Simulation summary

Formula  Case  Functional  Remark  Result
clean TiN(100) surface  reaction Mo(PhEt)2 → C16H19Mo* + H* (by C-H scission, on the surface's metal atoms; Mo(PhEt)2 = bis(ethylbenzene)molybdenum) at a full inhibitor layer of 3-hexyne (bound by hexyne → C6H9* + ½ H2; 2.8 per nm²), less one molecule per cell,, 1.78 nm² cell, gas at 10 Pa  transition-state theory on r2SCAN+rVV10  not checked against measurements; a spectator ligand has slipped on or left its metal; an unconfirmed saddle; with estimated vibrations  log10 of the reverse rate constant in s⁻¹ (250 °C) 10.6
clean Mo(110) surface  reaction Mo(C6H6)2 → C12H11Mo* + H* (by C-H scission), 1.12 nm² cell, gas at 10 Pa  transition-state theory on rev-vdW-DF2//r2SCAN+rVV10  this method missed its lab check on sticking probabilities; crowded by its periodic images  log10 of the reverse rate constant in s⁻¹ (250 °C) 3.7
clean W(110) surface  reaction Hf(NMe2)4 → C8H23HfN4* + H* (by C-H scission; Hf(NMe2)4 = tetrakis(dimethylamido)hafnium) at a full inhibitor layer of hexamethyldisilazane (bound by SiMe3(NHSiMe3) → Si2C6H18N* + ½ H2; 2.0 per nm²), less one molecule per cell,, 1.48 nm² cell, gas at 10 Pa  transition-state theory on rev-vdW-DF2//r2SCAN+rVV10  not checked against measurements; other bonds change too; with estimated vibrations  log10 of the reverse rate constant in s⁻¹ (250 °C) 1.7; log10 of the reaction probability per collision (250 °C) -2.2
amorphous HfO2 with 6.7 OH per nm²  reaction [C4H9S]* + HfI4 → I* + [C4H9S]HfI3 at a full inhibitor layer of butanethiol (bound by BuSH + OH* → C4H9S* + H2O; 3.3 per nm²), 1.19 nm² cell, gas at 10 Pa  transition-state theory on optB88-vdW//r2SCAN+rVV10  not checked against measurements; from a constrained structure, not a true saddle; in the adsorbed product the ligand only bridges to the surface; one patch of a glass that a learned potential made; with estimated vibrations  log10 of the reverse rate constant in s⁻¹ (250 °C) 9.6
clean Ru(0001) surface  reaction [C4H6O]H* + RuO4 → [C4H6O]ORuO2(OH)* at a full inhibitor layer of butanal (bound by butanal → C4H7O* + ½ H2; 3.8 per nm²), 1.57 nm² cell, gas at 10 Pa  transition-state theory on rev-vdW-DF2//r2SCAN+rVV10  not checked against measurements; its electronic state is in doubt; with estimated vibrations  log10 of the reverse rate constant in s⁻¹ (250 °C) -2.5; log10 of the reaction probability per collision (250 °C) -1.5
clean Cu(111) surface  reaction Hf(NO3)4 → HfN4O12* (with its ring open) at a full inhibitor layer of butanethiol (bound by BuSH → C4H9S* + ½ H2; 6.1 per nm²), less one molecule per cell,, 1.48 nm² cell, gas at 10 Pa  transition-state theory on optB88-vdW//r2SCAN+rVV10  not checked against measurements; from a constrained structure, not a true saddle; the inhibitors move aside, over an unknown barrier; the top may be a constrained point on the way into the layer; with estimated vibrations  log10 of the reverse rate constant in s⁻¹ (250 °C) -5.0; log10 of the reaction probability per collision (250 °C) -15.2